a-SiO2 (4.1 OH/nm²), GeCl4 adsorbed, 1.45 nm² cell
functional: transition-state theory on rev-vdW-DF2//r2SCAN+rVV10
remark: not checked against measurements; one patch of a glass that a learned potential made; the reference surface relaxed to a lower form; the slab has a lower form
Arrhenius activation energy of molecular desorption at 250 °C: 0.45 eV
base-10 logarithm of the rate constant for desorption of the intact molecule in s⁻¹ at 150 °C: 10.6
base-10 logarithm of the rate constant for desorption of the intact molecule in s⁻¹ at 250 °C: 11.6
base-10 logarithm of the rate constant for desorption of the intact molecule in s⁻¹ at 350 °C: 12.3
base-10 logarithm of the rate constant for desorption of the intact molecule in s⁻¹ at 450 °C: 12.8